DFT results

MgPd2Sb [Fm-3m], (110) surface / BEEF-vdW, on RPBE's structures / BEEF-vdW oxygen adsorption energy E_ads: 0.49 eV / E_ads of CO (BEEF-vdW): -0.57 eV / ΔΔE_ads(O − CO) from DFT with BEEF-vdW: 1.06 eV